DFT results

reaction H$_2$O$_2$ + Si(OH)$_3$(GeH$_3$) → H$_2$O + Si(OH)$_3$(OGeH$_3$) in aqueous solution, undissociated solutes at 1 mol L⁻¹ in pure water, no explicit solvent molecules | r²SCAN-D4/SMD//B3LYP-D4 (remark: checked against only a few measurements) | free-energy change ΔG from reactants to products at 25 °C: -460.3 kJ/mol
aqueous transformation of the reactants NH$_2$OH and Ga(OH)$_2$(OGa(OH)$_2$(H$_2$O))(H$_2$O) into the products Ga(OH)$_2$(ONH$_2$)(H$_2$O) and Ga(OH)$_3$(H$_2$O), undissociated solutes at 1 mol L⁻¹ in pure water, no explicit solvent molecules | r²SCAN-D4/SMD//B3LYP-D4 (remark: checked against only a few measurements) | free-energy change ΔG from reactants to products at 25 °C: 16.3 kJ/mol
aqueous reaction H14F2Si10 (SMILES F[Si]1(F)[SiH]2[SiH2][SiH]3[SiH2][SiH]([SiH2]2)[SiH2][SiH]1[SiH2]3) + H2O2 → H14F2OSi10 (SMILES F[Si]1(F)O[SiH]2[SiH2][SiH]3[SiH2][SiH]([SiH2]2)[SiH2][SiH]1[SiH2]3) + H2O, undissociated solutes at 1 mol L⁻¹ in pure water, no explicit solvent molecules | ωB97M-V/SMD//B3LYP-D4 (remark: checked against only a few measurements) | free-energy change ΔG from reactants to products at 25 °C: -519.0 kJ/mol | reaction electronic energy: -535.6 kJ/mol
process HF + Si(OH)$_3$(OSi(OH)$_3$) → SiF(OH)$_3$ + Si(OH)$_4$ in the aqueous phase, undissociated solutes at 1 mol L⁻¹ in pure water, no explicit solvent molecules | r²SCAN-D4/SMD//B3LYP-D4 (remark: checked against only a few measurements; the continuum hydrates HF too weakly) | free-energy change ΔG from reactants to products at 25 °C: -37.0 kJ/mol
step Si(CH$_3$)$_3$(NHSi(NH$_2$)$_3$) + HF → Si(CH$_3$)$_3$(NH$_2$) + SiF(NH$_2$)$_3$ in aqueous medium, undissociated solutes at 1 mol L⁻¹ in pure water, no explicit solvent molecules | DLPNO-CCSD(T)/CBS//B3LYP-D4 plus ωB97M-V/SMD solvation (remark: checked against only a few measurements; the continuum hydrates HF too weakly) | free-energy change ΔG from reactants to products at 25 °C: -85.9 kJ/mol
H$_3$PO$_4$ + In(OH)$_2$(NH$_2$)(H$_2$O) → NH$_3$ + P(O)(OH)$_2$(OIn(OH)$_2$(H$_2$O)) in aqueous solution, undissociated solutes at 1 mol L⁻¹ in pure water, no explicit solvent molecules | ωB97M-V/C-PCM//B3LYP-D4 (remark: checked against only a few measurements) | free-energy change ΔG from reactants to products at 25 °C: -1.9 kJ/mol
aqueous reaction H3PO4 + Si(OH)3(OSiF(OH)2) → SiF(OH)2(OP(O)(OH)2) + Si(OH)4, undissociated solutes at 1 mol L⁻¹ in pure water, no explicit solvent molecules | r²SCAN-D4/SMD//B3LYP-D4 (remark: checked against only a few measurements) | free-energy change ΔG from reactants to products at 25 °C: 15.9 kJ/mol
reaction HCl + InCl$_2$(SbH$_2$)(H$_2$O) → InCl$_3$(H$_2$O) + SbH$_3$ in aqueous solution, undissociated solutes at 1 mol L⁻¹ in pure water, no explicit solvent molecules | PBE0-D3(BJ)/SMD//B3LYP-D4 (remark: checked against only a few measurements) | free-energy change ΔG from reactants to products at 25 °C: -6.0 kJ/mol
process H$_2$O + Si(OH)$_3$(CH$_2$Si(OH)$_3$) → Si(OH)$_3$(CH$_3$) + Si(OH)$_4$ in the aqueous phase, undissociated solutes at 1 mol L⁻¹ in pure water, no explicit solvent molecules | ωB97M-V/SMD//B3LYP-D4 (remark: checked against only a few measurements) | free-energy change ΔG from reactants to products at 25 °C: -92.5 kJ/mol | reaction electronic energy: -73.6 kJ/mol
the aqueous reaction SiH2(NH2)(NHSiH3) + H2O → SiH2(OH)(NH2) + SiH3(NH2), undissociated molecules at 1 mol/L in pure water, no explicit solvent | ωB97M-V/C-PCM//B3LYP-D4 (remark: checked against only a few measurements) | free-energy change ΔG from reactants to products at 25 °C: -43.4 kJ/mol
reaction NH$_2$OH + Si(OH)$_3$(CH$_2$SiH$_3$) → SiH$_3$(CH$_3$) + Si(OH)$_3$(ONH$_2$) in aqueous solution, undissociated solutes at 1 mol L⁻¹ in pure water, no explicit solvent molecules | ωB97M-V/C-PCM//B3LYP-D4 (remark: checked against only a few measurements) | free-energy change ΔG from reactants to products at 25 °C: -84.8 kJ/mol
the aqueous reaction NH3 + Sn(OH)2(CH3)(OSn(OH)2(CH3)) → Sn(OH)2(CH3)(NH2) + Sn(OH)3(CH3), undissociated molecules at 1 mol/L in pure water, no explicit solvent | PBE0-D3(BJ)/SMD//B3LYP-D4 (remark: checked against only a few measurements) | free-energy change ΔG from reactants to products at 25 °C: 17.8 kJ/mol
reaction CH$_3$C(O)OOH + SiHF$_2$(GeH$_3$) → CH$_3$COOH + SiHF$_2$(OGeH$_3$) in aqueous solution, undissociated solutes at 1 mol L⁻¹ in pure water, no explicit solvent molecules | r²SCAN-D4/SMD//B3LYP-D4 (remark: checked against only a few measurements) | free-energy change ΔG from reactants to products at 25 °C: -465.4 kJ/mol
the aqueous reaction H2O2 + [Si(OH)3(OAl(OH)3)]⁻ → [Al(OH)3(OOH)]⁻ + Si(OH)4, undissociated molecules at 1 mol/L in pure water, no explicit solvent | PBE0-D3(BJ)/SMD//B3LYP-D4 (remark: checked against only a few measurements) | free-energy change ΔG from reactants to products at 25 °C: 31.7 kJ/mol
the aqueous reaction H2O + Ge(GeH3)3(SiH2OH) → SiH2(OH)2 + GeH(GeH3)3, undissociated molecules at 1 mol/L in pure water, no explicit solvent | DLPNO-CCSD(T)/CBS//B3LYP-D4 plus ωB97M-V/SMD solvation (remark: checked against only a few measurements) | free-energy change ΔG from reactants to products at 25 °C: -84.1 kJ/mol
reaction H$_2$O + GeF$_3$(SnH$_3$) → GeF$_3$(OH) + SnH$_4$ in aqueous solution, undissociated solutes at 1 mol L⁻¹ in pure water, no explicit solvent molecules | r²SCAN-D4/SMD//B3LYP-D4 (remark: checked against only a few measurements) | free-energy change ΔG from reactants to products at 25 °C: 43.6 kJ/mol